First-principles data

Crystal, Case, Functional, Remark, Result
"Si(111), H-capped at every top Si atom, with Cl in place of 0.9 H per nm²", "reaction H(surface) + 1/2 Cl2(g) → Cl(surface) + 1/2 H2(g), 1.15 nm² cell", RPBE//r2SCAN+rVV10, r2SCAN+rVV10 missed its lab check on metals, mean reaction energy (from zero up to this coverage) -1.55 eV
"rearranged form of amorphous SiO2 with F, after replacing 2.1 O per nm² by 2 F each", "reaction O(surface) + F2(g) → 2 F(surface) + 1/2 O2(g), 1.45 nm² cell", r2SCAN+rVV10, not checked against measurements; one patch of a glass that a learned potential made, mean reaction energy (from zero up to this coverage) -4.28 eV
"bare AlN(10-10) following chlorine adsorption, 13.0 × 10¹⁴ cm⁻² Cl added", "reaction Cl(g) → Cl(surface), 0.93 nm² cell", RPBE//r2SCAN+rVV10, "not checked against measurements; a rebuilt layer, which a real surface needn't reach", mean reaction energy (from zero up to this coverage) -2.19 eV
"Si0.5Ge0.5(100)-(2×1), with one H on each dimer atom, after adsorbing 0.8 O per nm²", "reaction H2O(g) → O(surface) + H2(g), 1.23 nm² cell", rev-vdW-DF2//r2SCAN+rVV10, "r2SCAN+rVV10 missed its lab check on metals; a rebuilt layer, which a real surface needn't reach; one random arrangement of the alloy", mean reaction energy (from zero up to this coverage) -1.03 eV
"β-Si3N4(0001) with 6.0 NH2 and 6.0 NH per nm², after replacing 0.7 NH2 per nm² by Br", "reaction NH2(surface) + 1/2 Br2(g) → Br(surface) + 1/2 N2(g) + H2(g), 1.50 nm² cell", RPBE//r2SCAN+rVV10, not checked against measurements, mean reaction energy (from zero up to this coverage) -0.08 eV
"initially bare Ru(0001), after adsorbing 7.9 Cl per nm²", "reaction Cl(g) → Cl(surface), 0.76 nm² cell", RPBE//r2SCAN+rVV10, r2SCAN+rVV10 missed its lab check, mean reaction energy (from zero up to this coverage) -2.96 eV
MoS2 monolayer with Cl on 8.6 S sites per nm², "reaction S(surface) + 1/2 Cl2(g) → Cl(surface) + 1/2 S2(g), 1.40 nm² cell", HSE06//r2SCAN+rVV10, "not checked against measurements; a rebuilt layer, which a real surface needn't reach", mean reaction energy (from zero up to this coverage) 1.21 eV
"Cl-adsorbed Mo(110) (θ = 3.6 Cl/nm², initially adsorbate-free surface)", "reaction 1/2 Cl2(g) → Cl(surface), 0.84 nm² cell", RPBE//r2SCAN+rVV10, r2SCAN+rVV10 missed its lab check, mean reaction energy (from zero up to this coverage) -2.56 eV; mean reaction energy (from 1.2 per nm² up to this coverage) -2.56 eV
"hydroxylated rutile SnO2(110), with 4.7 terminal OH and 4.7 bridging OH per nm², after adsorbing 3.1 HCl per nm²", "reaction HCl(g) → HCl(surface, split or whole), 1.29 nm² cell", HSE06//r2SCAN+rVV10, not checked against measurements; sensitive to the slab's thickness, mean reaction energy (from zero up to this coverage) -0.92 eV; mean reaction energy (from 1.6 per nm² up to this coverage) -0.84 eV
"initially bare rutile TiO2(110), after replacing 2.6 O per nm² by 2 Br each", "reaction O(surface) + 2 HBr(g) → 2 Br(surface) + H2O(g), 1.15 nm² cell", RPBE//r2SCAN+rVV10, "not checked against measurements; a rebuilt layer, which a real surface needn't reach; sensitive to the slab's thickness", mean reaction energy (from zero up to this coverage) -0.12 eV; mean reaction energy (from 1.7 per nm² up to this coverage) 0.41 eV
"initially bare InP(110), after adsorbing 8.2 H per nm²", "reaction 1/2 H2(g) → H(surface), 1.47 nm² cell", HSE06//r2SCAN+rVV10, r2SCAN+rVV10 missed its lab check on metals, mean reaction energy (from zero up to this coverage) -0.23 eV; mean reaction energy (from 5.4 per nm² up to this coverage) -0.28 eV
initially bare ZrO2(-111) (monoclinic phase) + 0.8 HBr/nm² adsorbed, "reaction HBr(g) → HBr(surface, split or whole), 1.33 nm² cell", rev-vdW-DF2//r2SCAN+rVV10, not checked against measurements, mean reaction energy (from zero up to this coverage) -1.95 eV
"slab of GaN(0001) passivated with OH on ¾ of its uppermost Ga atoms and H2O on the remaining ¼, after one-for-one replacement of OH by Cl to a coverage of 2.9 Cl/nm²", "reaction OH(surface) + 1/2 Cl2(g) → Cl(surface) + 1/2 O2(g) + 1/2 H2(g), 1.05 nm² cell", RPBE//r2SCAN+rVV10, not checked against measurements; the polar slab has an unscreened field; the starting surface has a lower form, mean reaction energy (from zero up to this coverage) 1.06 eV
"initially bare Al(111), after adsorbing 1.2 Br per nm²", "reaction 1/2 Br2(g) → Br(surface), 0.83 nm² cell", RPBE//r2SCAN+rVV10, r2SCAN+rVV10 missed its lab check, mean reaction energy (from zero up to this coverage) -1.51 eV
"rearranged form of bare monoclinic HfO2(001), after replacing 5.7 O per nm² by S", "reaction O(surface) + 1/2 S2(g) → S(surface) + 1/2 O2(g), 1.05 nm² cell", HSE06//r2SCAN+rVV10, "not checked against measurements; a rebuilt layer, which a real surface needn't reach", mean reaction energy (from zero up to this coverage) 1.63 eV
"bare NiAl(110) following fluorine adsorption, 13.0 × 10¹⁴ cm⁻² F added", "reaction 1/2 F2(g) → F(surface), 0.92 nm² cell", RPBE//r2SCAN+rVV10, "r2SCAN+rVV10 missed its lab check; a rebuilt layer, which a real surface needn't reach", mean reaction energy (from zero up to this coverage) -3.86 eV; mean reaction energy (from 8.7 per nm² up to this coverage) -3.96 eV
"initially bare TiN(100) after substitution of 5.6 N per nm², each by 3 Cl", "reaction N(surface) + 3/2 Cl2(g) → 3 Cl(surface) + 1/2 N2(g), 0.71 nm² cell", r2SCAN+rVV10, "not checked against measurements; a rebuilt layer, which a real surface needn't reach", mean reaction energy (from zero up to this coverage) -4.16 eV
"initially bare NiSi(010) surface (Pnma, shortest axis b) at an adsorbed Cl coverage of 14.2 nm⁻²", "reaction 1/2 Cl2(g) → Cl(surface), 1.13 nm² cell", RPBE//r2SCAN+rVV10, "not checked against measurements; a rebuilt layer, which a real surface needn't reach; the starting surface has a lower form", mean reaction energy (from zero up to this coverage) -1.33 eV; mean reaction energy (from 10.6 per nm² up to this coverage) -1.09 eV
"S-adsorbed Ir(111) (θ = 5.2 S/nm², initially adsorbate-free surface)", "reaction H2S(g) → S(surface) + H2(g), 0.76 nm² cell", rev-vdW-DF2//r2SCAN+rVV10, r2SCAN+rVV10 missed its lab check, mean reaction energy (from zero up to this coverage) -2.24 eV
surface obtained by adsorbing 3.1 HF per nm² on the bare (111) face of bixbyite-structured Y2O3, "reaction HF(g) → HF(surface, split or whole), 1.94 nm² cell", HSE06//r2SCAN+rVV10, not checked against measurements, mean reaction energy (from zero up to this coverage) -2.38 eV; mean reaction energy (from 1.5 per nm² up to this coverage) -2.05 eV
"initially unpassivated, dimerized germanium (100) in the buckled p(2×2) structure, after adsorbing 12.5 bromine atoms per nm²", "reaction Br(g) → Br(surface), 1.28 nm² cell", HSE06//r2SCAN+rVV10, "r2SCAN+rVV10 missed its lab check on metals; a rebuilt layer, which a real surface needn't reach", mean reaction energy (from zero up to this coverage) -2.37 eV
"bare RuAl(110) following bromine adsorption, 8.0 × 10¹⁴ cm⁻² Br added", "reaction HBr(g) → Br(surface) + 1/2 H2(g), 1.00 nm² cell", r2SCAN+rVV10, this method missed its lab check; r2SCAN+rVV10's magnetism here may be an artefact, mean reaction energy (from zero up to this coverage) -1.73 eV
OH-terminated a-Al2O3 (rearranged) after substitution of Cl for 3.6 OH per nm², "reaction OH(surface) + 1/2 Cl2(g) → Cl(surface) + 1/2 O2(g) + 1/2 H2(g), 1.11 nm² cell", rev-vdW-DF2//r2SCAN+rVV10, "not checked against measurements; a rebuilt layer, which a real surface needn't reach; one patch of a glass that a learned potential made", mean reaction energy (from zero up to this coverage) 1.51 eV
"hydroxylated bixbyite In2O3(111), with 3.4 bridging OH per nm², after replacing 3.4 OH per nm² by F", "reaction OH(surface) + 1/2 F2(g) → F(surface) + 1/2 O2(g) + 1/2 H2(g), 1.78 nm² cell", RPBE//r2SCAN+rVV10, not checked against measurements, mean reaction energy (from zero up to this coverage) -0.71 eV
"N-adsorbed Cu(110) (θ = 8.4 N/nm², initially adsorbate-free surface)", "reaction NH3(g) → N(surface) + 3/2 H2(g), 0.72 nm² cell", r2SCAN+rVV10, "this method missed its lab check; a rebuilt layer, which a real surface needn't reach", mean reaction energy (from zero up to this coverage) 1.39 eV
"H-adsorbed Rh(111) (θ = 5.4 H/nm², initially adsorbate-free surface)", "reaction 1/2 H2(g) → H(surface), 0.75 nm² cell", RPBE//r2SCAN+rVV10, r2SCAN+rVV10 missed its lab check; its electronic state is in doubt; r2SCAN+rVV10's magnetism here may be an artefact, mean reaction energy (from zero up to this coverage) -0.36 eV; mean reaction energy (from 4.0 per nm² up to this coverage) -0.36 eV
reconstructed clean β-Ga2O3(010) surface after replacement of 5.1 O atoms per nm² with 2 F each, "reaction O(surface) + F2(g) → 2 F(surface) + 1/2 O2(g), 1.37 nm² cell", RPBE//r2SCAN+rVV10, "not checked against measurements; a rebuilt layer, which a real surface needn't reach", mean reaction energy (from zero up to this coverage) -4.36 eV
"fluorinated (0001) face of wurtzite-structure ZnO bearing 5.6 fluorine bridges per square nanometer, plus 2 fluorine atoms in place of each of 5.5 oxygen atoms per square nanometer", "reaction O(surface) + 2 HF(g) → 2 F(surface) + H2O(g), 1.08 nm² cell", RPBE//r2SCAN+rVV10, not checked against measurements; the polar slab has an unscreened field, mean reaction energy (from zero up to this coverage) -1.25 eV; mean reaction energy (from 3.7 per nm² up to this coverage) -1.24 eV
"Br-adsorbed Au(100) (θ = 0.7 Br/nm², initially adsorbate-free surface)", "reaction Br(g) → Br(surface), 1.34 nm² cell", rev-vdW-DF2//r2SCAN+rVV10, r2SCAN+rVV10 missed its lab check, mean reaction energy (from zero up to this coverage) -2.51 eV
"4H-SiC(0001), with one H on each top Si atom, after adsorbing 4.1 HF per nm²", "reaction HF(g) → HF(surface, split or whole), 0.98 nm² cell", RPA@PBEsol//r2SCAN+rVV10, "r2SCAN+rVV10 missed its lab check on metals; a rebuilt layer, which a real surface needn't reach; on the hexagonally stacked one of this polytype's two terraces", mean reaction energy (from zero up to this coverage) -0.90 eV
"N-adsorbed Ni(100) (θ = 8.3 N/nm², initially adsorbate-free surface)", "reaction NH3(g) → N(surface) + 3/2 H2(g), 0.96 nm² cell", rev-vdW-DF2//r2SCAN+rVV10, r2SCAN+rVV10 missed its lab check; its electronic state is in doubt, mean reaction energy (from zero up to this coverage) -0.06 eV
"Br-adsorbed Pt(111) (θ = 11.2 Br/nm², initially adsorbate-free surface)", "reaction Br(g) → Br(surface), 0.80 nm² cell", rev-vdW-DF2//r2SCAN+rVV10, "r2SCAN+rVV10 missed its lab check; a rebuilt layer, which a real surface needn't reach; r2SCAN+rVV10's magnetism here may be an artefact", mean reaction energy (from zero up to this coverage) -2.27 eV